DFT results

[DFT-HSE06] Sn2As3O10 [Cm, no. 8], cell parameters taken from Sn2P3O10: average DOS within approximately ±0.4 eV of the Fermi level = 0.151 states/eV per atom